First-principles data

The reaction Ta(NMe2)5 → Ta(NMe2)4* + NMe2* (Ta(NMe2)5 = pentakis(dimethylamido)tantalum) at a full inhibitor layer of bis(dimethylamino)dimethylsilane (bound by SiMe2(NMe2)2 → SiC4H12N* + C2H6N*; 1.3 per nm²) on clean (110) surface of tungsten (in-plane cell area 1.48 nm², pressure of the gas 10 Pa) was studied in transition-state theory on rev-vdW-DF2//r2SCAN+rVV10 (remark: not checked against measurements; a product has no bond to the surface, and might desorb; the inhibitors move aside, over an unknown barrier; with estimated vibrations), where its log10 of the reverse rate constant in s⁻¹ (250 °C) equals -6.6.